Calculated properties

Calculations on a Ga atom (bonded to 6 O; 3.78 Å from the defect) at interstitial H (charge -1; as H on metal; nearest metals Zn at 1.6 Å, Zn at 1.8 Å, Zn at 2.9 Å, In at 3.3 Å and Ga at 3.5 Å) in amorphous oxide with a metal composition of In:Ga:Zn = 1:2:1 with HSE06 on r²SCAN geometries (remark: such values missed their lab check; a learned potential made the glass; usually not the lowest form at this charge; includes a lasting rearrangement of the glass) yield a quadrupole coupling C_Q of ⁷¹Ga of -9.2 MHz.

Calculations on a Ga atom (bonded to 4 O at 1.83 to 1.89 Å) (the lower in coupling of 2 such) in amorphous oxide of Ga and Zn in the atomic ratio 2:1 (undefected host, quenched structure no. 6) with HSE06 on r²SCAN geometries (remark: such values missed their lab check; a learned potential made the glass) yield a quadrupole coupling C_Q of ⁷¹Ga of 9.9 MHz.

With LAK on r²SCAN geometries, we obtain for a Ga atom (bonded to 4 O; 3.44 Å from the defect) at an O vacancy holding one H (charge +1; as H on metal; the missing O was bonded to 1 In and 2 Ga; nearest metals Ga at 1.9 Å, Ga at 1.9 Å, In at 2.4 Å, In at 3.4 Å and Ga at 3.5 Å) in amorphous oxide of In and Ga in the atomic ratio 1:1 (remark: such values missed their lab check; a learned potential made the glass) a quadrupole coupling C_Q of ⁷¹Ga of 17.1 MHz.

With DFT-r2SCAN, we obtain for a Ga atom (bonded to 4 O; 2.57 Å from the defect) at interstitial H (charge +1; as a hydroxyl; nearest metals Ga at 2.4 Å, Ga at 2.6 Å, Ga at 2.6 Å, In at 2.6 Å and In at 2.9 Å) in amorphous oxide with a metal composition of In:Ga:Zn = 3:2:1 (remark: such values missed their lab check; a learned potential made the glass) a quadrupole coupling C_Q of ⁷¹Ga of -20.3 MHz and a field-gradient asymmetry η of 0.45.